Simulation summary

chromium thiochloride (space group #51)
functional: r2SCAN+rVV10
density: 3.43 g/cm³
energy above competing phases: 76 meV/atom
cohesive energy: 3.93 eV/atom